## low-density a-InGaZnO4 model with ρ = 5.53 g·cm⁻³, O atom (neighbours Ga at 1.86 Å (which has 4 O), In at 2.20 Å (6 O), In at 2.22 Å (5 O), In at 2.29 Å (5 O)), no defects, quench #1
HSE06 ΔSCF on r2SCAN geometries results
remark: not checked against measurements; a learned potential made the glass
O 1s core-level binding energy shift relative to the O average in the defect-free film: 0.44 eV

## monoclinic HfO2 (P21/c), In on Hf's site next to a vacancy of O, charge -1, on the O site with 3 Hf at 2.04 to 2.14 Å, atom: O with 2 Hf at 2.01 to 2.09 Å and 1 In at 2.18 Å, 2.2 Å from the defect
PBEsol ΔSCF on r2SCAN geometries results
remark: such values missed their lab check
O 1s binding energy shift with respect to the corresponding site in the pristine bulk: -0.65 eV
ΔE_B(O 1s) relative to the perfect-crystal O site average: -0.89 eV

## amorphous SiO2 with 4.1 OH per nm², O atom (in C3H9O3Si; bonded to C and Si; accepting an H bond from O) of the adsorbed product of the step O-H* + SiPh(OMe)3 → O-Si(OMe)3* + C6H6, coverage 0.69 per nm²
PBEsol ΔSCF on r2SCAN+rVV10 geometries results
remark: not checked against measurements; one small patch, and a learned potential made the glass; the surface is metastable, as it has a lower form; the product may have lower forms
core-level O 1s binding-energy shift (relative to O bonded to C and Si in gaseous SiPh(OMe)3): 0.69 eV